{"compound": "Fe3Co4Ga", "space_group": "Im-3m", "method": "DFT (r2SCAN)", "ħω_p (minimum over directions) [eV]": 5.20, "maximum directional plasma frequency ω_p,max [eV]": 5.20, "plasma frequency along the a axis [eV]": 5.20, "b-axis plasma energy ħω_p [eV]": 5.20, "c-axis plasma frequency [eV]": 5.20, "v_F (rms) [10⁵ m/s]": 8.21}
{"compound": "Na5Al32Ge4", "space_group": "P-4m2", "method": "r2SCAN+rVV10", "ħω_p (minimum over directions) [eV]": 1.09, "maximum directional plasma frequency ω_p,max [eV]": 7.22, "plasma frequency along the a axis [eV]": 7.22, "b-axis plasma energy ħω_p [eV]": 7.22, "c-axis plasma frequency [eV]": 1.09, "v_F (rms) [10⁵ m/s]": 8.74}